{"compound": "trigonal NaPdO6Br", "space_group": "P312, No. 149", "method": "r2SCAN+D3(BJ)-ATM", "remark": "without LO-TO splitting", "highest zone-center phonon frequency [cm⁻¹]": 672}
{"compound": "Sn3S2Se4", "space_group": "P3m1", "system": "+1% uniaxial strain along [0001], other dimensions held", "method": "SevenNet-l3i5+D3(BJ) (machine-learned potential)", "remark": "without LO-TO splitting", "highest zone-center phonon frequency [cm⁻¹]": 297}
{"compound": "tetragonal YLuV2O8", "space_group": "I-4, No. 82", "system": "lattice parameters set to LuInV2O8 values", "method": "PET-OMat-S (machine-learned potential)", "remark": "without LO-TO splitting", "highest zone-center phonon frequency [cm⁻¹]": 820}
{"compound": "rhombohedral In3GaAs3P", "space_group": "R3m, No. 160", "method": "r2SCAN", "remark": "without LO-TO splitting", "highest zone-center phonon frequency [cm⁻¹]": 322}
{"compound": "orthorhombic Ba2Al3Sn", "space_group": "Pmm2, No. 25", "method": "PBEsol", "remark": "without LO-TO splitting", "highest zone-center phonon frequency [cm⁻¹]": 362}
{"compound": "rhombohedral Sn5STe4", "space_group": "R-3m, No. 166", "method": "PBEsol", "remark": "without LO-TO splitting", "highest zone-center phonon frequency [cm⁻¹]": 185}
{"compound": "YGaV2O8", "space_group": "I-4", "method": "r2SCAN+D3(BJ)-ATM", "remark": "without LO-TO splitting", "highest zone-center phonon frequency [cm⁻¹]": 858}
{"compound": "NaBrF2", "space_group": "P63/mmc", "method": "r2SCAN+D3(BJ)", "remark": "without LO-TO splitting", "highest zone-center phonon frequency [cm⁻¹]": 524}
{"compound": "tetragonal AuCuAsO4", "space_group": "I-4, No. 82", "method": "r2SCAN", "remark": "without LO-TO splitting", "highest zone-center phonon frequency [cm⁻¹]": 745}
{"compound": "orthorhombic Ga5Sn", "space_group": "Cmmm, No. 65", "method": "PBEsol", "remark": "without LO-TO splitting", "highest zone-center phonon frequency [cm⁻¹]": 147}
{"compound": "orthorhombic Sc3InN4", "space_group": "Pmmm, No. 47", "system": "-2.4% (010) biaxial strain", "method": "r2SCAN", "remark": "without LO-TO splitting", "highest zone-center phonon frequency [cm⁻¹]": 659}
{"compound": "orthorhombic calcium indium sulfide", "space_group": "Cccm, No. 66", "method": "PET-OMat-S (machine-learned potential)", "remark": "without LO-TO splitting", "highest zone-center phonon frequency [cm⁻¹]": 352}
{"compound": "rhombohedral In2PbBr6", "space_group": "R3, No. 146", "method": "vdW-DF-C09", "remark": "without LO-TO splitting", "highest zone-center phonon frequency [cm⁻¹]": 193}
{"compound": "trigonal Zn2Cd4SeTe5", "space_group": "P3m1, No. 156", "system": "+3% (0001) biaxial strain", "method": "Stillinger-Weber (force field)", "remark": "without LO-TO splitting", "highest zone-center phonon frequency [cm⁻¹]": 277}
{"compound": "monoclinic MgCd3SeTe3", "space_group": "Pm, No. 6", "system": "lattice parameters set to MgCd3STe3 values", "method": "PBEsol", "remark": "without LO-TO splitting", "highest zone-center phonon frequency [cm⁻¹]": 284}
{"compound": "orthorhombic HfNbV2C4", "space_group": "Cmmm, No. 65", "method": "PET-MAD-S 1.6 (machine-learned potential)", "remark": "without LO-TO splitting", "highest zone-center phonon frequency [cm⁻¹]": 783}